Calculated properties

crystal; symmetry; method; remark; energy of mixing from NbMoSe3Te and VMoSe3Te in the Imm2 structure [meV/atom]
NbVMo2Se6Te2; Imm2; optB88-vdW; doubtful: it includes the strain energy of another functional's geometry; -0.919